First-principles data

Crystal	Space group	System	Method	Computed Eg (direct) [eV]	observed
SnO2	I4/m	sheared by +3.38% between the [100] and [001] axes	evGW0@r²SCAN	4.213	unstrained SnO2 (P42/mnm): band gap 3.5 eV (approximate)